When Al substituting for Ir at the asymmetric 52.2° grain boundary (3 -4 0)/(2 -11 10) (Σ75) in CsCl-type IrAl (lowest arrangement found, 1.49 antisite atoms per nm²) is calculated with RPBE (remark: not checked against measurements), the mean segregation energy per antisite atom (segregated state minus substitutional state in bulk IrAl) is -2.37 eV.